DFT results

We ran r2SCAN on SrPd2PtAs (P4/nmm) and found that its size of the As NMR quadrupolar coupling C_Q is 13.0 MHz and its highest pure quadrupole resonance frequency of arsenic is 6.48 MHz.
We ran r²SCAN+U+rVV10 on Ni3Ge2O5(OH)4 (P31m) and found that its in-plane electron effective mass m*_ab is 0.41 m₀ and its effective mass of electrons along the crystallographic c axis is 0.65 m₀.
When Cs2CoPd2S4 (Fmmm) is calculated with r²SCAN+rVV10, the distance to the convex hull is 19 meV atom⁻¹, the cohesive energy is 3.95 eV/atom and the density is 4.83 g cm⁻³.
We ran r²SCAN+rVV10 on ZrTeSeS (P21/m) and found that its N(E_F) is 0.057 per eV per atom.
When MgAuP (P3m1) is calculated with r2SCAN, the d_NN(Au–P) is 2.34 Å and the d_NN(Mg–P) is 2.57 Å.
We ran r²SCAN+U on ZnFeP2O7 (P-1) and found that its conduction-band effective mass is 0.61 m₀.
We ran r2SCAN on Mg3ZnGa2 (Ibam) and found that its unscreened plasma frequency is 5.95 eV, its root-mean-square Fermi velocity is 9.42 ×10⁵ m/s, its electrical resistivity times electron MFP is 14.2 ×10⁻¹⁶ Ω m², its lowest Drude plasma frequency is 4.40 eV, its Drude plasma energy (maximum over directions) is 6.77 eV and its figure of merit ρλ along the optimal transport axis is 11.6 ×10⁻¹⁶ Ω m².
When Gd3ReO7 (Cmcm) is calculated with r2SCAN, the effective electron mass in the b direction is 1.8 m₀ and the electron effective mass along the a axis is 18 m₀.